Computed values

1. CaSnN₂ in P4/nmm: r²SCAN E_onset (α = 10 μm⁻¹) 2.692 eV, optical reflectivity at a wavelength of 589 nm 21.43 %, refractive index at a wavelength of 589 nm 2.713, extinction coefficient k at 589 nm 0.158, refractive index at a wavelength of 193 nm 2.107, extinction coefficient k at 193 nm 1.466
2. MgAl₂GeO₆ in R-3: DD-RSH-CAM E_onset (α = 10 μm⁻¹) 9.070 eV, optical reflectivity at a wavelength of 589 nm 5.449 %, refractive index at a wavelength of 589 nm 1.609, extinction coefficient k at 589 nm 0.000, refractive index at a wavelength of 193 nm 1.705, extinction coefficient k at 193 nm 0.000
3. SrMgSn₂Se₄ in Cmmm, under biaxial strain of +3% in the (100) plane: LAK (remark: doubtful: so small a gap may close between the k-points) E_onset (α = 10 μm⁻¹) 1.305 eV, optical reflectivity at a wavelength of 589 nm 43.50 %, refractive index at a wavelength of 589 nm 4.024, extinction coefficient k at 589 nm 1.802, refractive index at a wavelength of 193 nm 1.428, extinction coefficient k at 193 nm 1.643
4. NaGaTe₂ in P-4m2, under biaxial strain of +1% in the (001) plane: r²SCAN E_onset (α = 10 μm⁻¹) 2.649 eV, optical reflectivity at a wavelength of 589 nm 23.12 %, refractive index at a wavelength of 589 nm 2.843, extinction coefficient k at 589 nm 0.150, refractive index at a wavelength of 193 nm 1.763, extinction coefficient k at 193 nm 2.121
5. Cs6TaNbPo8 in P-43m: PBEsol E_onset (α = 10 μm⁻¹) 1.630 eV, optical reflectivity at a wavelength of 589 nm 27.35 %, refractive index at a wavelength of 589 nm 2.894, extinction coefficient k at 589 nm 0.878, refractive index at a wavelength of 193 nm 1.292, extinction coefficient k at 193 nm 1.303
6. Na₂ZnSnS₄ in I-42m: r²SCAN E_onset (α = 10 μm⁻¹) 3.495 eV, optical reflectivity at a wavelength of 589 nm 16.89 %, refractive index at a wavelength of 589 nm 2.392, extinction coefficient k at 589 nm 0.085, refractive index at a wavelength of 193 nm 2.002, extinction coefficient k at 193 nm 1.456
7. Hg₂GeTe₄ in I-42m: r²SCAN E_onset (α = 10 μm⁻¹) 1.512 eV, optical reflectivity at a wavelength of 589 nm 33.60 %, refractive index at a wavelength of 589 nm 3.352, extinction coefficient k at 589 nm 1.119, refractive index at a wavelength of 193 nm 1.627, extinction coefficient k at 193 nm 1.881
8. SrCuSF in P4/nmm, -2.4% uniaxial strain along [001]: M08-SO E_onset (α = 10 μm⁻¹) 6.010 eV, optical reflectivity at a wavelength of 589 nm 11.10 %, refractive index at a wavelength of 589 nm 1.999, extinction coefficient k at 589 nm 0.000, refractive index at a wavelength of 193 nm 2.606, extinction coefficient k at 193 nm 0.292
9. Rb2KNb3O9 in P3m1, at 6 GPa: revPBE0 E_onset (α = 10 μm⁻¹) 5.361 eV, optical reflectivity at a wavelength of 589 nm 13.21 %, refractive index at a wavelength of 589 nm 2.142, extinction coefficient k at 589 nm 0.000, refractive index at a wavelength of 193 nm 2.730, extinction coefficient k at 193 nm 1.135
10. thortveitite-type In₂Si₂O₇, under 10 GPa pressure: r²SCAN E_onset (α = 10 μm⁻¹) 5.755 eV, optical reflectivity at a wavelength of 589 nm 7.639 %, refractive index at a wavelength of 589 nm 1.764, extinction coefficient k at 589 nm 0.000, refractive index at a wavelength of 193 nm 2.057, extinction coefficient k at 193 nm 0.296
11. BaZn₂Si₂O₇ in Cmcm, shear strain of +1.5% between the [100] and [001] directions: PBEsol E_onset (α = 10 μm⁻¹) 5.136 eV, optical reflectivity at a wavelength of 589 nm 8.350 %, refractive index at a wavelength of 589 nm 1.813, extinction coefficient k at 589 nm 0.000, refractive index at a wavelength of 193 nm 2.082, extinction coefficient k at 193 nm 0.334
12. perovskite CdTiO₃ in Pnma, uniaxial [001] strain of +0.8%: HSE06 E_onset (α = 10 μm⁻¹) 4.031 eV, optical reflectivity at a wavelength of 589 nm 17.56 %, refractive index at a wavelength of 589 nm 2.443, extinction coefficient k at 589 nm 0.000, refractive index at a wavelength of 193 nm 1.810, extinction coefficient k at 193 nm 1.109